Within r²SCAN, the Be–P complex (Be_In–P_In) in zincblende indium phosphide (charge 0, Cs symmetry, atom: the defect's Be, with 4 P as neighbours) (remark: further local modes may be missing) is found to have a single-atom spring constant k_max along the stiffest direction with all other atoms clamped of 6.49 eV/Å², an on-site force constant along the intermediate principal axis (all other atoms fixed) of 5.88 eV/Å² and a smallest eigenvalue of the on-site force-constant matrix with all other atoms held fixed of 4.40 eV/Å².

Within r²SCAN, B on Ga's site next to a vacancy of As in zinc-blende GaAs (F-43m) (charge +1, Cs symmetry, atom: the defect's B, with 3 As as neighbours) is found to have a single-atom spring constant k_max along the stiffest direction with all other atoms clamped of 14.2 eV/Å², an on-site force constant along the intermediate principal axis (all other atoms fixed) of 14.0 eV/Å² and a smallest eigenvalue of the on-site force-constant matrix with all other atoms held fixed of 5.15 eV/Å².